Simulation summary

When a vacancy of Al in rhombohedral LaAlO3 (R-3c) (net spin 1 μB at charge 0 and 0 μB at charge -1) is calculated with r2SCAN meta-GGA (remark: the same atoms are lower as another defect; one charge is never the lowest (negative U); the spin is unsure; such energies were too low in their lab check), the vertical emission energy if radiative (electron capture at charge 0) is 2.61 eV and the vertical photoionization energy (hole release from charge 0) is 1.78 eV.
When the ligand transfer F* + CCl4 → Cl* + CFCl3, which hands Cl to a top Hf atom (originally bonded to 5 F and 3 O) on fluorinated monoclinic HfO2(-111), with 18.3 F per nm² (1.31 nm² cell) is calculated with ωB97M-V//r2SCAN+rVV10 (remark: not checked against measurements; the starting site has a lower form; the surface is metastable, as it has a lower form), the adsorption energy before reaction (negative if bound) is -0.49 eV, the reaction energy (from the separated reactants to the adsorbed products, before desorption) is 0.35 eV and the reaction energy (from the separated reactants to the separated products, in the surface's lowest form found) is 0.16 eV.
When Si-Ce co-doped m-Hf₀.₅Zr₀.₅O₂ (P21/c), 6.25 cat% Si and 6.25 cat% Ce (stress-free, one quasi-random Hf14Zr14Si2Ce2O64 cell) is calculated with r2SCAN+rVV10 (remark: the monoclinic phase is strongly distorted), the effective coordination number of Si is 4.4, the mean bond length of Si is 1.715 Å, the effective coordination number of Hf is 6.4, the mean bond length of Hf is 2.120 Å, the effective coordination number of Zr is 6.4 and the mean bond length of Zr is 2.126 Å.
We ran PBEsol ΔSCF on r2SCAN geometries on an N atom (bonded to 5 Ti at 2.04 to 2.08 Å; 2.2 Å from the defect's centre; 4.2 Å into the electrode from the electrode's other outer plane) at a Ti vacancy (4.2 Å into the electrode from the electrode's outer plane) in a stack of monoclinic HfO2(010) between TiN(001) electrodes (remark: atoms' shifts narrowly missed their lab check; one small model of the interface; the stack has a lower, rebuilt form) and found that its core-level N 1s binding-energy shift (relative to the same atom without the defect) is -0.56 eV, its initial-state part of the N 1s shift (relative to the same atom without the defect) is -0.52 eV and its final-state (screening) part of the N 1s shift (relative to the same atom without the defect) is -0.04 eV.
When interstitial O near the interface of amorphous HfO2 on amorphous InGaZnO4 (1.1 Å into the amorphous InGaZnO4 from interface 1, bonded to 1 Hf + 1 O + 1 Zn at charge +2, bonded to 2 In + 1 Zn at charge -2) is calculated with r2SCAN meta-GGA (remark: one site in one model; includes a wider rearrangement of the stack; the defect moves or rebonds away from this site; not converged with the cell's size; the same calculation in HSE06 missed its lab check), the effective correlation energy U (charge +1) is -0.18 eV, the effective correlation energy U (charge 0) is 0.14 eV and the effective correlation energy U (charge -1) is 0.35 eV.
When Mn on Ga's site next to S on N's site in wurtzite GaN (P63mc) (in its lowest form at each charge) is calculated with r2SCAN meta-GGA (remark: the pair may not be bound; not checked against measurements), the lowest principal value of the elastic dipole (positive if it expands the crystal) (charge +2, Fermi level at the valence band top) is 7.6 eV, the middle principal value of the elastic dipole (positive if it expands the crystal) (charge +2, Fermi level at the valence band top) is 15.9 eV and the highest principal value of the elastic dipole (positive if it expands the crystal) (charge +2, Fermi level at the valence band top) is 22.4 eV.
We ran r2SCAN on r2SCAN+rVV10 geometries on intact adsorbed SiF2 on clean α-Al₂O₃(0001) (coverage 0.73 per nm²) (remark: partly dissociated, with a bond stretched by over 18%; at best metastable, as a reacted form is lower) and found that its shift of the vacuum level by the adsorbate (relative to the adsorbate-free surface) is 0.25 eV.
We ran r2SCAN meta-GGA on a Ti(Y) center in C-type Y₂O₃ (on the Y site with 6 O neighbours at a mean 2.28 Å, net spin 1 μB at charge +2 and 0 μB at charge +1, in a metastable form at charge +1) (remark: one charge would lose its carrier to a band; the host also self-traps holes; from an extrapolated curve; such barriers missed their lab check, and real ones can be far lower) and found that its classical capture barrier from the configuration-coordinate curves (hole capture at charge +1) is 0.40 eV and its Marcus capture barrier (hole capture at charge +1) is 0.41 eV.
We ran ωB97X-D3(BJ) on the gas-phase conversion of W(CH₃)₅F to W(CH₃)₄F₂ via protonolysis by HF with release of CH₄ and found that its reaction entropy at 298 K and 1 bar is -7.7 J/(mol K) and its zero-point contribution to the reaction enthalpy is 4.8 kJ/mol.
We ran PBEsol ΔSCF on r2SCAN+rVV10 geometries on a Zr atom (in C4H14N2OZr; bonded to O and 2 N, and to 3 O of the surface) of the adsorbed product of the step O-Zr(NMe2)3* + H2O → O-Zr(NMe2)2(OH)* + HNMe2 (earlier: Zr(NMe2)4 binds at O-H and loses NMe2 as HNMe2) on amorphous Ta₂O₅ surface at a coverage of 4.7 OH per nm² (coverage 0.79 per nm²) (remark: not checked against measurements; one small patch, and a learned potential made the glass; the surface is metastable, as it has a lower form; one NMe2 had taken a further hydrogen beforehand, which the equation doesn't show; the product may have lower forms; less sure for a transition metal in a compound) and found that its core-level Zr 3d5/2 binding-energy shift (relative to Zr bonded to 4 N in gaseous Zr(NMe2)4) is 1.18 eV.
We ran r2SCAN + T-matrix on a Na(C) center in diamond (C) (charge +1, 2 unpaired electrons) (remark: not checked against measurements; leaves out scattering by the defect's spin or reorientation; rough, as its spin state depends on the k-points) and found that its lowest resonant phonon-scattering frequency (sharp or broad, from the scattering phase shifts) is 6.2 THz.
We ran TASK on an O vacancy with 2 N in place of 2 O beside it near the interface of orthorhombic HfO2(100) on amorphous SiO2 (0.7 Å into the orthorhombic HfO2 from interface 1) (remark: one site in one model; a metastable level in HSE06; involves a charge at which two N have bonded as N2 or its anion; includes a wider rearrangement of the stack; its depth differs with its charge; the same calculation in HSE06 missed its lab check) and found that its transition level above valence band of orthorhombic HfO2 (+6/+5) is 1.84 eV.
When Si on Hf's site next to interstitial O in HfZrO4 (Pc) (polar orthorhombic phase, Hf and Zr in alternate (001) planes, charge +1, spin 1/2, about C1 symmetry, nucleus: Si with 6 O at 1.73 to 1.88 Å, part of the defect, 1.83 Å from the atom with the most spin) is calculated with r2SCAN on HSE06 geometries (remark: this charge is never the stable one), the net spin on the atom (in its Voronoi cell) is -0.007 electrons.
We ran PBEsol on r2SCAN geometries on vacancy-assisted Na migration in RhAl (Pm-3m, #221) (on Rh's site, paired with a vacancy of Rh, rich limits set by the pure elements or spontaneous vacancies, ignoring other compounds) (remark: the same calculation in r2SCAN missed its lab check; an upper bound; diffusion in real samples may be far faster) and found that its activation energy of diffusion with equilibrium vacancies (Rh-rich) is 5.30 eV and its activation energy of diffusion with equilibrium vacancies (Al-rich) is 3.37 eV.
We ran scalar-relativistic r2SCAN on an isolated Lu⁰–Ta⁰ atom pair (lowest electronic state found, classical scattering by the repulsive part of the potential, Lu striking Ta at rest, by laboratory energy) (remark: not checked against measurements) and found that its nuclear stopping cross section (at 197 eV) is 492 eV Å², its nuclear stopping cross section (at 590 eV) is 995 eV Å², its nuclear stopping cross section (at 1967 eV) is 2030 eV Å² and its nuclear stopping cross section (at 5901 eV) is 3640 eV Å².
We ran CCSD(T)//ωB97X-D3(BJ) on the gas-phase dissociative ionization e⁻ + Sn(vinyl)3 → Sn(vinyl)2 + C2H3⁺ + 2 e⁻ (remark: not checked against measurements) and found that its thermochemical threshold energy at 0 K is 10.49 eV.